Calculated properties

Al4In4NiMgF30 (P-1, no. 2)
functional: HSE06 hybrid DFT
calculated band gap: 3.9 eV

HfZnCa2O5 (Pnma, no. 62)
functional: r2SCAN meta-GGA
calculated band gap: 3.9 eV

Cr3Al2O12 (R-3, no. 148)
functional: HSE06 hybrid DFT
calculated band gap: 3.7 eV

BiScO3 (C2/c)
functional: an optimally tuned hybrid with spin-orbit coupling
calculated band gap: 3.9 eV

Si3AsP2 (C2/m)
functional: HSE06 hybrid DFT
calculated band gap: 2.1 eV

GaCdMgLiO4 (P2/m, no. 10)
functional: HSE06 hybrid DFT
calculated band gap: 3.8 eV

Li9Ir8Al19 (P-31m)
functional: r2SCAN meta-GGA
calculated band gap: 0.0 eV

V8Hf3CuO24 (P-1, no. 2)
functional: HSE06 hybrid DFT
calculated band gap: 2.1 eV

ScAsO3 (R-3, no. 148)
functional: HSE06 hybrid DFT
calculated band gap: 4.2 eV

CuNiGe (P63/mmc, no. 194)
functional: r2SCAN meta-GGA
calculated band gap: 0.0 eV

scheelite VLuO4
functional: r2SCAN+U
calculated band gap: 3.0 eV
lab value: VLuO4 (I41/amd): band gap = 3.8 eV (single crystal)

Mg6SbPN2 (Fm-3m, no. 225), start: r²SCAN
functional: GW (G0W0@r2SCAN)
calculated band gap: 2.3 eV

Al8InZn6Sb9Te6 (C2, no. 5)
functional: DD-r2SCANH with spin-orbit coupling
calculated band gap: 1.9 eV

Ti7Hf3GdPO24 (P1, no. 1)
functional: HSE06 hybrid DFT
calculated band gap: 4.7 eV

BeAl27C20As (Cm)
functional: SCAN
calculated band gap: 0.9 eV

NaTl4In5Se10 (I4/m)
functional: r2SCAN+rVV10
calculated band gap: 1.3 eV

RuInSr2O6 (R-3, no. 148)
functional: HSE06 hybrid DFT
calculated band gap: 2.7 eV

K5TlBi4Se2S8 (R-3m)
functional: G0W0 with spin-orbit coupling
calculated band gap: 1.1 eV

TlMgAs (P21/m, no. 11)
functional: HSE06 hybrid DFT
calculated band gap: 0.7 eV

(NH4)2InCl5·H2O (Pnma, no. 62)
functional: r2SCAN+rVV10
calculated band gap: 4.0 eV

ordered Zn2Ga0.5Al0.5AsSe2 (P2, no. 3)
functional: r2SCAN meta-GGA
calculated band gap: 1.5 eV

Cd6CuMoAs16 (I222, no. 23)
functional: HSE06 hybrid DFT
calculated band gap: 0.9 eV

NH4ZnF3 (P-4m2, no. 115)
functional: HSE06 hybrid DFT
calculated band gap: 6.1 eV

Ti2PbO6 (P-31m, no. 162)
functional: HSEsol
calculated band gap: 2.6 eV